DFT results

crystal; symmetry; system; theory; remark; energy relative to the unstrained cell [meV/atom]; mean in-plane stress, positive in tension [GPa]
B1 indium(II) selenide; -; biaxial ε_∥ = +2.25%, (001) plane; PBEsol+SOC; doubtful: the k-mesh, or the interpolation on it, may be too coarse; 6.540; 1.610
Zr2Si (dizirconium silicide); I4/mcm; biaxial ε_∥ = -0.8%, (001) plane; PET-OMat-S (machine-learned potential); -; 1.754; -1.848
AgTeF6; Fm-3m; +1.6% biaxial strain in the (111) plane; PET-MAD-S 1.6 (machine-learned potential); -; 0.249; 0.153
Al4P3As; P-4m2; +2% biaxial strain in the (001) plane, other dimensions held; MACE-MPA-0 (machine-learned potential); -; 10.60; 3.848